Calculated properties

[PET-MAD-S 1.6 (machine-learned potential)] orthorhombic Hf3SeS2 in Cmcm: bulk modulus = 149 GPa
[HSE06] CaPd2Au4 in I4/mmm: calculated band gap = 0.0 eV